DFT results

1. Al4As2NSb in Pm: PET-OMat-S (machine-learned potential) bulk modulus B 70 GPa
2. ordered Mo$_{0.5}$W$_{0.5}$O$_3$ in P4/mmm: PET-OMat-S (machine-learned potential) bulk modulus B 206 GPa
3. Ti$_3$YN in Pm-3m: SevenNet-l3i5 (machine-learned potential) bulk modulus B 94 GPa
4. ordered Ga$_{0.5}$Al$_{0.5}$P in R3m: PBE bulk modulus B 80 GPa